Calculations on Cs2AuF5 (C2/m) with DFT-r2SCAN yield a formation energy of -2.1 eV/atom.
Calculations on LiMnBO3 (P-6) with DFT-r2SCAN yield a largest atomic moment of 4.08 μB, a magnetisation of 0.00 T and a lead of parallel spins over the best other order of -21 meV per magnetic atom.